Computed values

Gd5IrTe4 (I4/m), (001) surface by r2SCAN+rVV10 → work function 3.10 eV
(COS)3(CO2)14 (P1) by r2SCAN+rVV10 → volume 15.2 Å³ per atom
SrCa2Ni3Ir3 (C2), (001) slab by r2SCAN → surface energy 0.88 J/m²
In4GeS4 (Pa-3), (111) slab, another cut by r2SCAN (remark: may be polar) → surface energy 0.65 J/m²